Calculated properties

Cs3Cd2InBr8 [P-3m1, No. 164] by r2SCAN+rVV10 → ⟨q_Bader⟩(Cs) 0.88 e, ⟨q_Bader⟩(Cd) 1.00 e, ⟨q_Bader⟩(In) 0.75 e, ⟨q_Bader⟩(Br) -0.67 e